## monoclinic hafnia (space group P2_1/c), Os_Hf center, spin-polarized, total moment 2 μB at charge state 0 and 1 μB at charge state -1
DD-r2SCAN results
configuration-coordinate difference ΔQ between the q = 0 and q = -1 equilibrium geometries: 1.60 amu^½ Å
max. atomic displacement, 0/-1: 0.14 Å